Simulation summary

ωB97M-V/SMD//B3LYP-D4 predicts that the intermediate in the aqueous oxidation of the Si-P bond of SiH2(OH)-PH2 (a cluster model of phosphorus-doped silicon) by H2O2 with F⁻ (3 further explicit waters, etchant at 1 mol/L, its parts already together, multistep oxidation; at this point: adduct) has a Si(central)–P(leaving) Wiberg index of 0.90, an intrinsic atomic orbital (IAO) charge on the Si center of 1.03 e and an IAO atomic charge on the departing P atom of -0.22 e.